First-principles data

Q: What does PET-MAD-S 1.6 (machine-learned potential) give for SiSeO (space group #24)?
A: The volume per atom is 20.7 Å3/atom.